PBEsol gives monoclinic Mg4SSeTe2 (Pm) an energy relative to the Pmm2 order of -10.87 meV/atom.

PBE+U predicts that orthorhombic MnO8Sr4W (Cmmm) has a magnetic moment of 0.00 μB per atom.

RPBE gives GeBi$_2$Te$_4$ (R$\bar{3}$m) (remark: doubtful) a density of states within about 0.2 eV of the Fermi level of 0.272 states/eV per atom.

PBEsol predicts that Cd$_5$SeTe$_4$ (I$\bar{4}$) has a formation energy of -0.41 eV per atom.

MACE-MPA-0 (machine-learned potential) gives V2HfCN2 (P3m1) a formation energy of -1.02 eV per atom.

PBEsol predicts that Nb$_2$Mo$_2$CN$_3$ (P2/m) (uniaxially strained by -2% along [010]) has a volume of 10.1 Å³ per atom.

HSE06 gives Cs2Ge2Br3I3 (Pmmm) a computed band gap of 1.10 eV.

r2SCAN predicts that Y$_3$In$_2$GaN$_6$ (P4mm) has a volume of 13.3 Å³ per atom.

revPBE+D3(BJ) predicts that PbSnPSb (R3m) has a computed smallest direct gap of 0.900 eV.

Stillinger-Weber (force field) gives CdHg$_3$Te$_4$ (P$\bar{4}$m2) (+4.5% [100]/[001] shear strain) a lowest optical phonon at the zone centre (negative if imaginary) of 37.00 cm⁻¹.

r2SCAN gives BeSeO$_4$ (I$\bar{4}$) a bulk modulus of 34 GPa.

MACE-MPA-0 (machine-learned potential) predicts that TaBi$_2$SbO$_{10}$ (P4mm) (remark: doubtful: it relaxed to a cell whose proportions differ from the given one's by over 8%; without LO-TO splitting) has a highest zone-center phonon of 898 cm⁻¹.

PBE predicts that orthorhombic Tl$_2$Ba$_2$CuO$_6$ (Cmce) ((001) plane strained biaxially by -2.4%, remaining dimensions unchanged) (remark: doubtful) has a mean in-plane stress, positive in tension of -4.563 GPa.

PBE predicts that AlB$_3$N$_4$ (P$\bar{4}$3m) (uniaxially strained by +4.5% along [111]) has a lattice constant a of 3.883 Å, a density of 3.280 g/cm³, a mean distance to the nearest neighbour of 1.638 Å, a shortest distance from Al to its first shell of neighbours of 1.795 Å, a longest distance from Al to its first shell of neighbours of 1.827 Å and a mean transverse strain of -0.598 %.

WC gives GeSc$_2$Se$_2$Te$_2$ (R$\bar{3}$m) a computed band gap of 0.00 eV.

SevenNet-0 (machine-learned potential) gives Ca$_3$Zr$_3$Sn$_2$C$_2$ (P$\bar{4}$m2) (biaxially strained by +1% in the (100) plane) a volume of 21.3 Å³ per atom.

PBEsol gives Na$_2$Zn$_2$CSe (P4mm) (uniaxially strained by -1.2% along [001]) an electron effective mass of 0.12 electron masses.

MACE-MPA-0 (machine-learned potential) predicts that PtPd$_2$NiSi$_4$ (Pm) (uniaxially strained by -1% along [100]) has an energy relative to the unstrained cell of 0.826 meV/atom and a uniaxial stress, positive in tension of -1.882 GPa.

vdW-DF-cx predicts that ScAlN2 (R-3m) (-1% biaxial strain in the (11-20) plane) (remark: without LO-TO splitting) has a highest zone-center phonon of 695 cm⁻¹.

GFN1-xTB (tight binding) predicts that SiGe (Pmma) has a volume of 23.1 Å³ per atom.

PBEsol gives ZrN (Fm$\bar{3}$m) (lattice parameters set to TiN values) (remark: without LO-TO splitting) a highest zone-center phonon of 740 cm⁻¹.

GW (G₀W₀@PBE) gives Ga5InN6 (P2/m) a computed band gap of 1.14 eV.

PBE predicts that GdYO$_3$ (P3m1) has a magnetic moment of 1.40 μB per atom.

PBE gives Cu3BiS3 (P212121) (-3.6% biaxial strain in the (100) plane, other dimensions held) an electron effective mass of 0.89 electron masses.

PET-OMat-S (machine-learned potential) gives FePtNi$_6$ (P4/mmm) a lowest optical phonon at the zone centre (negative if imaginary) of 115.9 cm⁻¹.

r2SCAN gives Pt$_4$S$_3$Se$_5$ (P3m1) (remark: doubtful: it includes the strain energy of another functional's geometry) a formation energy of -0.42 eV per atom.

r2SCAN predicts that Sc$_3$InGa$_2$N$_6$ (P3m1) has a volume of 13.6 Å³ per atom.

SevenNet-0 (machine-learned potential) gives W$_2$MoCrN$_4$ (P3m1) a lowest optical phonon at the zone centre (negative if imaginary) of 32.53 cm⁻¹.

PET-OMat-S (machine-learned potential) predicts that Mg$_2$CuGe (F$\bar{4}$3m) has an elastic constant C11 of 39.60 GPa, an elastic constant C12 of 68.82 GPa and an elastic constant C44 of -22.45 GPa.

PBEsol predicts that Mg$_2$Co$_3$Cu$_3$C$_2$ (P$\bar{4}$m2) has a formation energy of 0.07 eV per atom.

MACE-MPA-0 (machine-learned potential) gives La$_5$Sn$_3$ (P6$_3$/mcm) (biaxially strained by +3% in the (10$\bar{1}$0) plane) an energy relative to the unstrained cell of 11.51 meV/atom and a mean in-plane stress, positive in tension of 1.909 GPa.

PET-MAD-S 1.6 (machine-learned potential) gives Au$_3$CuSi$_4$ (P2/m) a shear modulus (Hill average) of 28.44 GPa, a Young's modulus (Hill average) of 79.15 GPa, a Poisson's ratio (Hill average) of 0.392, a longitudinal speed of sound in a polycrystal of 4.107 km/s, a transverse speed of sound in a polycrystal of 1.732 km/s and an elastic Debye temperature of 227.7 K.